Formula & Symmetry & Theory & Remark & Result \\
\hline
GaB$_{2}$N$_{2}$P & I$\bar{4}$m2 & DFT-PBEsol & - & K$_{0}$ 214 GPa \\
Sn$_{4}$SiGe$_{3}$Se$_{12}$ & P1 & DFT-HSE06 & doubtful: it includes the strain energy of another functional's geometry & alloy formation enthalpy from the P21/c parent compounds SnGeSe$_{3}$ and SnSiSe$_{3}$ 0.402 meV per atom \\